Computed values

At the DD-PBE0 on HSE06 geometries level, the Na$_{i}$–Zr$_{Si}$ center in quartz (silica) [P3$_{2}$21] (charge 0, spin 1/2, about C1 symmetry, nucleus: Zr with 4 O at 1.97 to 2.06 Å, part of the defect and with the most spin) (remark: hardly checked against measurements for such a metal; this charge is never the stable one; the orbital term is left out, and may be large; the isotropic part lacks core polarization) shows a b(⁹¹Zr) (axial hf coupling, A∥ = a + 2b) of 13.3 MHz.
At the r2SCAN on HSE06 geometries level, the Nb$_{Zr}$–Ga$_{Zr}$ center in monoclinic zirconia [P2$_{1}$/c] (charge -1, spin 1/2, about C1 symmetry, nucleus: Zr with 7 O at 2.06 to 2.27 Å, 3.43 Å from the atom with the most spin) (remark: hardly checked against measurements for such a metal; the isotropic part lacks core polarization; in a test radical the isotropic part was over 25% off the all-electron value) shows a b(⁹¹Zr) (axial hf coupling, A∥ = a + 2b) of 0.61 MHz.
At the PBEsol on HSE06 geometries level, the Al$_{Zr}$–Al$_{Zr}$ center in HZO (HfZrO$_{4}$) [Pc] (polar orthorhombic phase, Hf and Zr in alternate (001) planes, charge -1, spin 1/2, about C1 symmetry, nucleus: Zr with 7 O at 2.04 to 2.32 Å, 3.55 Å from the atom with the most spin) (remark: this charge is never the stable one; the isotropic part lacks core polarization) shows a b(⁹¹Zr) (axial hf coupling, A∥ = a + 2b) of -0.63 MHz.
According to HSE06, a vacancy of Si in ZrSiO4 [I41/amd] (charge 0, spin 1, about C1 symmetry, nucleus: Zr with 8 O at 1.97 to 2.37 Å, 4.27 Å from the atom with the most spin) (remark: a lower, rearranged state exists; the state is in doubt; the isotropic part lacks core polarization) has a b(⁹¹Zr) (axial hf coupling, A∥ = a + 2b) of -0.56 MHz.
At the HSE06 level, Ti on Hf's site next to Zr on Hf's site in monoclinic HfO2 [P21/c] (charge +1, spin 1/2, about C1 symmetry, nucleus: Zr with 7 O at 2.03 to 2.24 Å, part of the defect, 2.24 Å from the atom with the most spin) (remark: hardly checked against measurements for such a metal; the isotropic part lacks core polarization) shows a b(⁹¹Zr) (axial hf coupling, A∥ = a + 2b) of 0.48 MHz.
At the PBEsol on HSE06 geometries level, the Zr$_{Mg}$ defect in magnesium oxide (MgO) [Fm-3m] (charge 0, spin 1, about D4h symmetry, nucleus: Zr with 6 O at 2.21 to 2.28 Å, part of the defect and with the most spin) (remark: hardly checked against measurements for such a metal; a mean over unlike nuclei or directions; the orbital term is left out, and may be large; the isotropic part lacks core polarization) shows a b(⁹¹Zr) (axial hf coupling, A∥ = a + 2b) of -9.87 MHz.
According to HSE06, Ge on Y's site next to Zr on Y's site in cubic Y2O3 [Ia-3] (charge +1, spin 1/2, on the Y site with 6 O at a mean 2.28 Å and the Y site with 6 O at a mean 2.28 Å, about C1 symmetry, nucleus: Zr with 6 O at 2.00 to 2.21 Å, part of the defect, 3.87 Å from the atom with the most spin) (remark: this charge is never the stable one; the isotropic part lacks core polarization) has a b(⁹¹Zr) (axial hf coupling, A∥ = a + 2b) of 0.22 MHz.